With r2SCAN+rVV10, we obtain for the band of the Si-O stretch of OH bonded to Si (mixed with the motion of the slab's own bonds; bend of OH bonded to Si; the higher in wavenumber of 2 such; 6 modes per cell) at the reacting site after the step O-H* + MoOCl4 → O-MoOCl3* + HCl on Q³ α-cristobalite SiO$_2$(101) surface (4.9 SiOH nm⁻²) (cell area 1.6 nm²) (remark: such values missed their lab check in r2SCAN+rVV10; the product may have lower forms) an ω$_{harm}$ (lowest mode of the band) of 938 cm⁻¹, a harmonic vibrational frequency of the band's highest mode of 989 cm⁻¹, a ν̃_harm (E ⊥ surface) of 978 cm⁻¹ and an infrared absorption wavenumber (harmonic approx., in-plane field) of 964 cm⁻¹.